Within r2SCAN, O4RuZr [I4_1md, #109] is found to have a shear modulus of elasticity of 87 GPa and a modulus of elasticity in tension of 231 GPa. MnP-type IrSi [Pnma, #62] was studied in r2SCAN, where its shear modulus of elasticity equals 96 GPa and its modulus of elasticity in tension equals 252 GPa. Ni5Pt7 [P4/mmm, #123] was studied in r2SCAN, where its shear modulus of elasticity equals 93 GPa and its modulus of elasticity in tension equals 247 GPa. Within r2SCAN, Mn3TaZr3 [P6mm, #183] is found to have a shear modulus of elasticity of 59 GPa and a modulus of elasticity in tension of 149 GPa.